The reaction Si-O + H2O → Si-OH + H-O of one molecule with one Si-O bond in amorphous SiO2 of low density (mean over 3 typical bonds) was studied in rev-vdW-DF2 on r2SCAN+rVV10 geometries (remark: the same calculation in r2SCAN+rVV10 missed its lab check on reaction energies; the glass is a bond-switching model), where its ΔE_rxn (vs. free molecule + empty glass, negative = favourable) equals 0.39 eV.
The reaction PH2* → PH* + H* (decomposition of an adsorbed fragment; the group's H moves to a surface Si atom that is two bonds from its site, and its P atom bonds to a surface Si atom that is two bonds from its site) at the two atoms of one dimer (Ge-PH2 and Ge-H) on otherwise clean Si(001)-2×1 (2.36 nm² cell) was studied in r2SCAN+rVV10 (remark: not checked against measurements; a bare dimer is flat rather than buckled in some state), where its reaction energy, E(products) − E(reactants) equals -0.46 eV and its ΔEr (product at best site found) equals -0.69 eV.
Within rev-vdW-DF2, CH3C(CH2)CH3 ligand detachment from Sc(CH3C(CH2)CH3)I2* to give ScI2* and CH3C(CH2)CH3* on the Al/Sc termination of Al3Sc(111) (remark: this method puts whole depositions too far uphill) is found to have a reaction energy relative to isolated adsorbed species, without coadsorbate interactions of 0.42 eV.
the reaction Ti(N(CH3)2)Cl* → Ti(N(CH3)2)* + Cl* on Al-terminated γ-TiAl(110) was studied in rev-vdW-DF2 (remark: this method puts whole depositions too far uphill), where its reaction energy relative to isolated adsorbed species, without coadsorbate interactions equals 0.97 eV.